With LDA, we obtain for Hg2ZnTe3 (I4/mmm, No. 139) a theoretical electronic band gap of 0.00 eV. With r²SCAN, we obtain for YAgSe2 (C2/m, No. 12) a shortest center-to-vertex distance in the Ag coordination polyhedron of 2.622 Å and a largest Ag–ligand distance in the first coordination shell of 2.972 Å. Calculations on PdInSb4 (P4/mmm, No. 123) with r²SCAN yield a DOS near EF (about ±0.2 eV) of 0.442 states/eV per atom. With SevenNet-0 (machine-learned potential), we obtain for YAg3Sb2 (P-3m1) a volume of 22.9 Å3/atom. With PET-OMAD-S (machine-learned potential), we obtain for Mg3Ag2P2S (P4/mmm, No. 123) (remark: without LO-TO splitting) a highest Γ-point phonon frequency of 366 cm-1. Calculations on C6H6IP (P21/m, No. 11) (at a pressure of 2 GPa) with LDA yield an average electron effective mass of 1.05 mₑ. Calculations on MnFe2Co3 (C2/m, No. 12) with r²SCAN yield a volume of 11.6 Å3/atom. With PBEsol, we obtain for Pt7Ge (Fm-3m) (-2% uniaxial strain along [110]) a volume of 14.9 Å3/atom. Calculations on ScGa (Pnma, No. 62) (in the ScSi lattice) with vdW-DF-cx yield a DOS near EF (about ±0.2 eV) of 0.766 states/eV per atom. With PBEsol+DMFT, we obtain for Nb2Ga3 (Cmcm, No. 63) a theoretical electronic band gap of 0.00 eV. With r²SCAN, we obtain for V5Ru3 (P4/mmm, No. 123) (+0.75% equibiaxial strain in (001)) a perpendicular strain ε⊥ along the (001) normal of -0.601 %. Calculations on RbCuScF6 (P312) with rSCAN (remark: doubtful: the average over energy may be far from the value at the Fermi level itself, and can even change the other way) yield a DOS near EF (about ±0.2 eV) of 0.618 states/eV per atom. With PBEsol, we obtain for YGa3 (Pm-3m, No. 221) (-3% equibiaxial strain in (001)) a DOS near EF (about ±0.2 eV) of 0.418 states/eV per atom, an E_strained − E_unstrained of 20.26 meV atom⁻¹ and an average in-plane stress (σxx + σyy)/2 (tensile > 0) of -5.743 GPa. With PBEsol, we obtain for SrMgZnSi2 (P42/mmc, No. 131) a formation enthalpy of -0.33 eV per atom. Calculations on Be3CdS4 (P-43m, No. 215) with PET-OMat-S (machine-learned potential) yield a formation enthalpy of -0.86 eV per atom. With PET-OMAD-S (machine-learned potential), we obtain for GaAlNSb (P3m1, No. 156) a volume of 17.5 Å3/atom. With r²SCAN, we obtain for Ba2CaTe3 (P-3m1, No. 164) a ΘD (elastic) of 194.9 K. With r²SCAN, we obtain for Ni3Sb (P63/mmc, No. 194) a formation enthalpy of -0.08 eV per atom. As measured, Ni3Sb (δ, Pmmn) has a formation enthalpy of -75.3 kJ/mol. Calculations on TiRhCoTl (I-4m2, No. 119) with vdW-DF-cx yield a net magnetic moment μ of 0.00 Bohr magnetons per atom. Calculations on Lu2OS2 (P21/c, No. 14) (at a pressure of 5 GPa) with r²SCAN yield an average electron effective mass of 1.61 mₑ. Calculations on Nb3CN2 (Immm, No. 71) ([010]–[001] shear strain: +4.5%) with PBEsol yield a DOS near EF (about ±0.2 eV) of 0.423 states/eV per atom, an E_strained − E_unstrained of 8.242 meV atom⁻¹ and a shear stress τ of 5.319 GPa. With HSE06, we obtain for InGaAl5P7 (R3m, No. 160) an a of 3.912 Å, a unit-cell edge length c of 67.18 Å, a density ρ of 3.001 g/cc and a mean distance to the closest neighbouring atom of 2.377 Å. Calculations on Sc2Ru4GaZn (P4/mmm) with PET-MAD-S 1.6 (machine-learned potential) yield an elastic stiffness c44 of 69.39 GPa, a ν_VRH of 0.353, a longitudinal wave speed cL in a polycrystal of 5.278 km/s, a polycrystalline shear wave velocity of 2.514 km/s and a ΘD (elastic) of 342.5 K. Calculations on ZrW3Si2 (Fmm2) with PBEsol+SOC yield a DOS near EF (about ±0.2 eV) of 0.775 states/eV per atom.